First-principles data

## LaAuGa3 (Cmcm)
r2SCAN results
width of hyperbolic range: 0.00 eV
mean interband ε2 from 800 to 2500 nm: 28

## hexagonal Ca1 Zn2 (P63/mmc)
r2SCAN results
nearest neighbours (Zn–Zn): 2.71 Å
nearest neighbours (Ca–Zn): 3.15 Å

## ScRu2Be2 (P4/mbm)
r2SCAN results
calculated least direct gap: 0.10 eV

## CsPdCr2O8 (P-3)
r2SCAN results
volume: 16.4 Å³ per atom

## tetragonal C1 Mn1 Pt1 Ti2 (P4/mmm)
r2SCAN results
states at Fermi level with spin-orbit coupling: 0.75 per eV per atom
cohesive energy with spin-orbit coupling: 5.77 eV/atom

## Zr2Zn3 (P4/mbm)
r2SCAN results
elastic constant (C11): 138 GPa
elastic constant (C12): 113 GPa
elastic constant (C13): 87.6 GPa
elastic constant (C33): 169 GPa
elastic constant (C44): 93.7 GPa
elastic constant (C66): 57.8 GPa

## tetragonal ordered Ag3In0.5Al0.5 (P4/mmm)
r2SCAN results
volume: 17.5 Å³ per atom

## cubic Co1 Hf2 Ni1 (Fm-3m)
r2SCAN results
magnetisation: 0.073 T
spin polarisation at Fermi level: 6 %

## orthorhombic In1 Mn1 Se3 Y1 (Cmcm)
r²SCAN+rVV10 results
distance to the next valence band of its spin: 0.21 eV

## tetragonal La1 Pd2 Sn2 (I4/mmm)
r2SCAN results
field gradient Vzz (La): -1.80 ×10²¹ V/m²
field gradient's asymmetry (La): 0.00
quadrupole coupling size (La): 8.95 MHz
highest NQR line (La): 1.92 MHz
field gradient Vzz (Pd): 0.95 ×10²¹ V/m²
field gradient's asymmetry (Pd): 0.00

## orthorhombic Fe1 La2 Mg4 Rh1 (Amm2)
r2SCAN results
formation energy: -0.19 eV per atom

## orthorhombic B1 Te3 Y4 (Cmmm)
r²SCAN+rVV10 results
interband ε2 (0.5 eV): 5.3
interband ε2 (0.75 eV): 3.4
interband ε2 (1 eV): 7.7
interband ε2 (1.25 eV): 11
interband ε2 (1.5 eV): 9.4
interband ε2 (2 eV): 5.8

## orthorhombic Fr1 In1 O1 (Cmce)
HSE06 results
calculated band gap with spin-orbit coupling: 0.00 eV

## cubic Mo1 Ru1 V1 W1 (F-43m)
r2SCAN results
site moments (V): 0.55 μB
site moments (W): 0.08 μB
site moments (Mo): -0.14 μB
site moments (Ru): -0.03 μB

## tetragonal Cd1 Cl6 Cs2 Pd1 (I4/mmm)
HSE06 results
calculated least direct gap: 2.26 eV
calculated band gap with spin-orbit coupling: 1.82 eV

## TiCr5 (Cmmm)
r2SCAN results
unscreened plasma energy of free electrons: 3.53 eV
least unscreened plasma energy over polarisations: 2.93 eV
lowest plasmon: 9.65 eV
sunlight absorbed by an opaque piece: 47 %
daylight through a 10 nm film: 20 %
width of hyperbolic range: 0.00 eV

## trigonal In1 O4 Rb2 Rh1 (P-3m1)
r²SCAN shifted to the HSE06 gap results
refractive index at 589 nm (across c): 2.33
refractive index at 589 nm (along c): 2.02

## rhombohedral Al12 Eu2 Mn5 (R-3m)
r²SCAN+U results
mean spins with what they induce (Eu): 7.19 μB

## monoclinic Ge1 Lu2 O5 (C2/c)
r2SCAN results
field gradient Vzz (Ge): 4.17 ×10²¹ V/m²
field gradient's asymmetry (Ge): 0.61
quadrupole coupling size (Ge): 19.8 MHz
highest NQR line (Ge): 3.19 MHz

## monoclinic Rb1 Sb2 (C2/m)
HSE06 results
calculated least direct gap: 1.24 eV
calculated band gap with spin-orbit coupling: 0.83 eV
calculated least direct gap with spin-orbit coupling: 1.19 eV

## Ca8Mg2Ag (C2/m)
r2SCAN results
electrons per atom (filled shells, Ag 4d): 9.9
band centre from the Fermi level (filled shells, Ag 4d): -4.96 eV

## LaPd5As2 (Immm)
r2SCAN results
resistivity times mean free path along worst axis: 23.5 ×10⁻¹⁶ Ω m²

## GeP3 (R-3m)
r2SCAN results
elastic constant (C11): 166 GPa
elastic constant (C12): 42.9 GPa
elastic constant (C13): 28.4 GPa
elastic constant (C33): 45.5 GPa
elastic constant (C44): 30.3 GPa
elastic constant (C14): 9.8 GPa

## orthorhombic Ga3 Pd1 Sc2 (Fmmm)
r2SCAN results
volume: 17.5 Å³ per atom